| Crystal | Symmetry | Case | Functional | Remark | Dissolution energy of Ge with elemental bulk Ge and Si as reference states [eV] |
|---|---|---|---|---|---|
| titanium disilicide (TiSi2) | #70 | germanium-on-silicon substitution | optB86b-vdW on r2SCAN geometries | not checked against measurements | 0.25 |